DFT results

At the ωB97M-V/C-PCM//B3LYP-D4 level, the aqueous reaction HCl + In(OH)2(NHIn(OH)2(H2O))(H2O) → In(OH)2(NH2)(H2O) + InCl(OH)2(H2O) (undissociated molecules at 1 mol/L in pure water, no explicit solvent) (remark: checked against only a few measurements) shows a Gibbs free energy of reaction at 25 °C of -88.5 kJ mol⁻¹. According to DLPNO-CCSD(T)/CBS//B3LYP-D4 plus ωB97M-V/SMD solvation, the CH$_3$C(O)OOH + Ge(OH)$_2$(SiH$_3$)$_2$ reaction yielding CH$_3$COOH + Ge(OH)$_2$(SiH$_3$)(OSiH$_3$) in water (1 molar in pure water, molecules treated as undissociated, explicit solvent omitted) (remark: checked against only a few measurements) has a Gibbs free energy of reaction at 25 °C of -465.9 kJ mol⁻¹. According to ωB97M-V/C-PCM//B3LYP-D4, the aqueous reaction Si(OH)2(OSiH3)(CH=CH2) + H2O → Si(OH)3(CH=CH2) + SiH3(OH) (undissociated molecules at 1 mol/L in pure water, no explicit solvent) (remark: checked against only a few measurements) has a Gibbs free energy of reaction at 25 °C of 6.1 kJ mol⁻¹. At the r2SCAN-D4/SMD//B3LYP-D4 level, the aqueous reaction Si(CH3)3(NHSiH3) + H3PO4 → Si(CH3)3(OP(O)(OH)2) + SiH3(NH2) (undissociated molecules at 1 mol/L in pure water, no explicit solvent) (remark: checked against only a few measurements) shows a Gibbs free energy of reaction at 25 °C of -49.7 kJ mol⁻¹. At the ωB97M-V/C-PCM//B3LYP-D4 level, the H$_2$O + SiH$_2$(OH)(PH$_2$) reaction yielding SiH$_2$(OH)$_2$ + PH$_3$ in water (1 molar in pure water, molecules treated as undissociated, explicit solvent omitted) (remark: checked against only a few measurements) shows a Gibbs free energy of reaction at 25 °C of -93.8 kJ mol⁻¹. According to r2SCAN-D4/SMD//B3LYP-D4, the HCl + GeH$_2$(OH)(SiH$_3$) reaction yielding H$_2$O + GeH$_2$Cl(SiH$_3$) in water (1 molar in pure water, molecules treated as undissociated, explicit solvent omitted) (remark: checked against only a few measurements) has a Gibbs free energy of reaction at 25 °C of -52.8 kJ mol⁻¹. According to DLPNO-CCSD(T)/CBS//B3LYP-D4 plus ωB97M-V/SMD solvation, the H$_2$O$_2$ + Si$_2$H$_6$ reaction yielding H$_2$O + SiH$_3$(OSiH$_3$) in water (1 molar in pure water, molecules treated as undissociated, explicit solvent omitted) (remark: checked against only a few measurements) has a Gibbs free energy of reaction at 25 °C of -512.1 kJ mol⁻¹. At the ωB97M-V/SMD//B3LYP-D4 level, HF + Si(OH)$_3$(OAs(OH)$_2$) → As(OH)$_3$ + SiF(OH)$_3$ (in water) (1 molar in pure water, molecules treated as undissociated, explicit solvent omitted) (remark: checked against only a few measurements; the continuum hydrates HF too weakly) shows a Gibbs free energy of reaction at 25 °C of -41.3 kJ mol⁻¹ and a ΔE$_{elec}$ of reaction of -22.5 kJ mol⁻¹. At the DLPNO-CCSD(T)/CBS//B3LYP-D4 plus ωB97M-V/SMD solvation level, the aqueous reaction H3PO4 + H9N3O2Si3 (SMILES O[Si]1(O)N[SiH2]N[SiH2]N1) → Si(OH)2(OP(O)(OH)2)(NHSiH2NHSiH2NH2) (1 molar in pure water, molecules treated as undissociated, explicit solvent omitted) (remark: checked against only a few measurements) shows a Gibbs free energy of reaction at 25 °C of -55.0 kJ mol⁻¹. According to ωB97M-V/C-PCM//B3LYP-D4, the H$_2$O$_2$ + Si(OH)(GeH$_3$)$_2$(SiH$_3$) reaction yielding H$_2$O + Si(OH)(GeH$_3$)$_2$(OSiH$_3$) in water (1 molar in pure water, molecules treated as undissociated, explicit solvent omitted) (remark: checked against only a few measurements) has a Gibbs free energy of reaction at 25 °C of -521.3 kJ mol⁻¹. According to r2SCAN-D4/SMD//B3LYP-D4, the CH$_3$C(O)OOH + SnH$_3$(SiH$_3$) reaction yielding CH$_3$COOH + SnH$_3$(OSiH$_3$) in water (1 molar in pure water, molecules treated as undissociated, explicit solvent omitted) (remark: checked against only a few measurements) has a Gibbs free energy of reaction at 25 °C of -406.8 kJ mol⁻¹. According to ωB97M-V/C-PCM//B3LYP-D4, the aqueous reaction HF + Sn(OH)3(OGa(OH)2(H2O)) → Ga(OH)3(H2O) + SnF(OH)3 (undissociated molecules at 1 mol/L in pure water, no explicit solvent) (remark: checked against only a few measurements) has a Gibbs free energy of reaction at 25 °C of -17.7 kJ mol⁻¹. According to LC-ωPBE-D3(BJ)/SMD//B3LYP-D4, NH$_2$OH + Hf(OH)$_3$(OHf(OH)$_3$) → Hf(OH)$_3$(ONH$_2$) + Hf(OH)$_4$ (in water) (1 molar in pure water, molecules treated as undissociated, explicit solvent omitted) (remark: checked against only a few measurements) has a Gibbs free energy of reaction at 25 °C of -12.5 kJ mol⁻¹. At the DLPNO-CCSD(T)/CBS//B3LYP-D4 plus ωB97M-V/SMD solvation level, the H$_3$PO$_4$ + GeCl$_3$(OGeH$_3$) reaction yielding P(O)(OH)$_2$(OGeCl$_3$) + GeH$_3$(OH) in water (1 molar in pure water, molecules treated as undissociated, explicit solvent omitted) (remark: checked against only a few measurements) shows a Gibbs free energy of reaction at 25 °C of 26.0 kJ mol⁻¹. At the PBE0-D3(BJ)/SMD//B3LYP-D4 level, the aqueous reaction HF + SiH2(GeH3)2 → SiH2F(GeH3) + GeH4 (undissociated molecules at 1 mol/L in pure water, no explicit solvent) (remark: checked against only a few measurements; the continuum hydrates HF too weakly) shows a Gibbs free energy of reaction at 25 °C of -72.5 kJ mol⁻¹. According to ωB97M-V/SMD//B3LYP-D4, the HF + Si(GeH$_3$)(OSiH$_3$)$_3$ reaction yielding SiF(OSiH$_3$)$_3$ + GeH$_4$ in water (1 molar in pure water, molecules treated as undissociated, explicit solvent omitted) (remark: checked against only a few measurements; the continuum hydrates HF too weakly) has a Gibbs free energy of reaction at 25 °C of -142.6 kJ mol⁻¹ and a ΔE$_{elec}$ of reaction of -134.5 kJ mol⁻¹.